Calculated properties

According to HSE06 on r2SCAN+rVV10 geometries, a bilayer of GaSe-type Ga2SeTe (Se-Ga-Ga-Te from the bottom) in AbbA BccB stacking (stacking sequence read from the bottom up, capital letters denote anions) (remark: not checked against measurements) has a valence band maximum relative to the vacuum above (at Γ) of -5.280 eV, a share of the valence band maximum on layer 1 from the bottom of 100 %, a share of the valence band maximum on layer 2 from the bottom of 0.00 %, a conduction band minimum relative to the vacuum above (at Γ) of -3.549 eV, a share of the conduction band minimum on layer 1 from the bottom of 19 % and a share of the conduction band minimum on layer 2 from the bottom of 81 %. At the DFT (LDA) level, a 6-layer stack of BN in Ab Ca Ab Bc Ca Ab stacking (stacking sequence read from the bottom up, capital letters denote anions) (remark: not checked against measurements) shows a valence band maximum relative to the vacuum above of -5.590 eV and a conduction band minimum relative to the vacuum above of -1.807 eV. At the rev-vdW-DF2 with spin-orbit coupling level, a bilayer of HfSSe (S-Hf-Se from the bottom) on HfSSe (Se-Hf-S from the bottom) in AcB CbA stacking (stacking sequence read from the bottom up, capital letters denote anions) (remark: not checked against measurements) shows a valence band maximum relative to the vacuum above (at Γ) of -5.744 eV, a share of the valence band maximum on layer 1 from the bottom of 50 %, a share of the valence band maximum on layer 2 from the bottom of 50 %, a conduction band minimum relative to the vacuum above (at M) of -5.355 eV, a share of the conduction band minimum on layer 1 from the bottom of 50 % and a share of the conduction band minimum on layer 2 from the bottom of 50 %. According to rev-vdW-DF2 with spin-orbit coupling, parallel-stacked bilayer GaSe in the AbbA BccB configuration (under +4% biaxial strain, stacking listed bottom to top, anions in uppercase) (remark: not checked against measurements) has a valence band maximum relative to the vacuum above (at 0.19 of the way from Γ to K) of -5.559 eV, a share of the valence band maximum on layer 1 from the bottom of 49 %, a share of the valence band maximum on layer 2 from the bottom of 51 %, a conduction band minimum relative to the vacuum above (at Γ) of -4.970 eV, a share of the conduction band minimum on layer 1 from the bottom of 48 % and a share of the conduction band minimum on layer 2 from the bottom of 52 %. At the DFT (LDA) level, a bilayer of GaSe-type GaInS2 (S-Ga-In-S from the bottom) on SnSe2 in AbC AccA stacking (sites lettered from the bottom, anions in capitals, strained to a common lattice) (remark: not checked against measurements) shows a valence band maximum relative to the vacuum above of -6.241 eV and a conduction band minimum relative to the vacuum above of -5.630 eV. At the DFT (LDA) level, a bilayer of WSiGeN4 (N-Si-N-W-N-Ge-N from the bottom) on MoSi2N4 in AbBcBbA CbBaBbC stacking (sites labeled bottom to top, uppercase for anions and lowercase for cations, strained to the same lattice parameter) (remark: not checked against measurements) shows a valence band maximum relative to the vacuum above of -5.822 eV and a conduction band minimum relative to the vacuum above of -4.472 eV. According to DFT (LDA), monolayer MgBr₂ on monolayer HfSe₂ in antiparallel AbC BaC stacking (sites labeled bottom to top, uppercase for anions and lowercase for cations, strained to the same lattice parameter) (remark: not checked against measurements) has a valence band maximum relative to the vacuum above of -5.557 eV and a conduction band minimum relative to the vacuum above of -5.169 eV. At the DFT (LDA) level, an α-In₂Se₃-structured Al₂Te₃ single layer (relaxed from polar initial positions, fourfold metal on the lower side, sixfold on the upper) (remark: not checked against measurements) shows a valence band maximum relative to the vacuum above of -5.698 eV and a conduction band minimum relative to the vacuum above of -4.897 eV. At the r2SCAN+rVV10 level, a single sheet of InTe in the GaSe structure type on a polar single sheet of Ga₂Se₃ in the α-In₂Se₃ structure type (√3×√3 on 2×2 cells, rotated by 30°, the polar layer strained to fit, the polar layer's dipole towards GaSe-type InTe, which lies on its fourfold side) (remark: not checked against measurements) shows a valence band maximum relative to the vacuum above (at 0.54 of the way from Γ to M in the supercell's folded zone) of -4.962 eV, a share of the valence band maximum on layer 1 from the bottom of 100 %, a share of the valence band maximum on layer 2 from the bottom of 0.00 %, a conduction band minimum relative to the vacuum above (at Γ in the supercell's folded zone) of -3.763 eV, a share of the conduction band minimum on layer 1 from the bottom of 22 % and a share of the conduction band minimum on layer 2 from the bottom of 78 %. At the DFT (LDA) level, an AbC AbC-stacked parallel bilayer of CdI₂-structured ZnBr₂ on ZrSe₂ (sites labeled bottom to top, uppercase for anions and lowercase for cations, strained to the same lattice parameter) (remark: not checked against measurements) shows a valence band maximum relative to the vacuum above of -5.459 eV and a conduction band minimum relative to the vacuum above of -5.306 eV. According to HSE06 on r2SCAN+rVV10 geometries, an SnS-type monolayer of PbGeTe2 (Ge and Te above, Pb and Te below) (relaxed from a polar start) (remark: not checked against measurements; another form is lower than the polar one) has a valence band maximum relative to the vacuum above (at 0.80 of the way from Γ to X) of -5.002 eV and a conduction band minimum relative to the vacuum above (at 0.06 of the way from Y to S) of -3.600 eV. According to optB86b-vdW, a bilayer of H-MoSeTe (Te-Mo-Se from the bottom) on H-MoSeTe (Se-Mo-Te from the bottom) in AbA BcB stacking (stacking sequence read from the bottom up, capital letters denote anions) (remark: not checked against measurements) has a valence band maximum relative to the vacuum above of -5.663 eV and a conduction band minimum relative to the vacuum above of -4.509 eV. According to DFT (LDA), a bilayer of GaSe-type GaInSe2 (Se-Ga-In-Se from the bottom) on SnSe2 in AbC BccB stacking (sites labeled bottom to top, uppercase for anions and lowercase for cations, strained to the same lattice parameter) (remark: not checked against measurements) has a valence band maximum relative to the vacuum above of -6.061 eV and a conduction band minimum relative to the vacuum above of -5.634 eV. According to HSE06 on r2SCAN+rVV10 geometries, SnSSe on PtSe₂ with the S plane at the interface (S-Sn-Se upward), AbC BcA stacking (sites labeled bottom to top, uppercase for anions and lowercase for cations, strained to the same lattice parameter) (remark: not checked against measurements) has a valence band maximum relative to the vacuum above (at 0.33 of the way from Γ to K) of -5.847 eV, a share of the valence band maximum on layer 1 from the bottom of 89 %, a share of the valence band maximum on layer 2 from the bottom of 11 %, a conduction band minimum relative to the vacuum above (at M) of -4.845 eV, a share of the conduction band minimum on layer 1 from the bottom of 2 % and a share of the conduction band minimum on layer 2 from the bottom of 98 %. At the r2SCAN+rVV10 level, a bilayer of GaSe-type GaInSe2 (Se-In-Ga-Se from the bottom) on GaSe-type GaInSe2 (Se-Ga-In-Se from the bottom) in AbbA BccB stacking (stacking sequence read from the bottom up, capital letters denote anions) (remark: not checked against measurements) shows a valence band maximum relative to the vacuum above (at 0.18 of the way from Γ to K) of -5.747 eV, a share of the valence band maximum on layer 1 from the bottom of 50 %, a share of the valence band maximum on layer 2 from the bottom of 50 %, a conduction band minimum relative to the vacuum above (at Γ) of -4.199 eV, a share of the conduction band minimum on layer 1 from the bottom of 50 % and a share of the conduction band minimum on layer 2 from the bottom of 50 %. According to r2SCAN+rVV10, a ZrSSe (S-Zr-Se from the bottom) on SnS₂ bilayer in AbC AbC stacking (sites labeled bottom to top, uppercase for anions and lowercase for cations, strained to the same lattice parameter) (remark: not checked against measurements) has a valence band maximum relative to the vacuum above (at Γ) of -6.169 eV, a share of the valence band maximum on layer 1 from the bottom of 0.00 %, a share of the valence band maximum on layer 2 from the bottom of 100 %, a conduction band minimum relative to the vacuum above (at M) of -5.361 eV, a share of the conduction band minimum on layer 1 from the bottom of 43 % and a share of the conduction band minimum on layer 2 from the bottom of 57 %.